DFT results

Compound & System & Functional & Remark & Initial-state oxygen 1s core-electron binding energy minus its mean value in the film without defects [eV] & Change in the atom's initial-state O 1s binding energy on introducing the defect [eV] \\
\hline
a-InGaZnO (In:Ga:Zn = 3:2:1) & O atom (bonded to 2 In and 2 Ga; 3.31 Å from the defect) at interstitial H (charge +1; as a hydroxyl; nearest metals Ga at 2.4 Å, Ga at 2.6 Å, Ga at 2.6 Å, In at 2.6 Å and In at 2.9 Å) & DFT-r2SCAN & not checked against measurements; a learned potential made the glass; without the cell's charged background, about 0.2 eV higher per unit of positive charge; with the core hole its sign may differ & 0.75 & 0.15 \\